First-principles data

compound; space group; theory; L*; color coordinate a*; b* (CIELAB color); CIELAB chroma C*
VCu₃Zn₂; P4/mmm; DFT-r2SCAN; 81; 0.00; -1; 1
MnFeCoGa; Pmmm; DFT-r2SCAN; 79; 2; 0.00; 2